With PBEsol, we obtain for Ta2NbAsP2 [Amm2, orthorhombic] (-3% uniaxial deformation along [001], cell otherwise fixed) a min. optical phonon freq. at Γ (imag. as negative) of 140.5 1/cm. With PBEsol, we obtain for orthorhombic perovskite YInO3 a min. optical phonon freq. at Γ (imag. as negative) of 28.80 1/cm.